{"formula": "alpha-quartz SiO2", "sg": "P3221", "case": "Sn on Si's site next to interstitial H, charge 0, spin 1/2, about C1 symmetry, nucleus: H with 1 O at 0.97 Å, part of the defect, 2.72 Å from the atom with the most spin", "xc": "PBEsol on HSE06 geometries", "¹H isotropic hyperfine coupling constant [MHz]": 0.31, "axial component b of the ¹H hyperfine tensor (with A∥ = a + 2b) [MHz]": 1.56, "Voronoi atomic spin population ρ [electrons]": 0.002}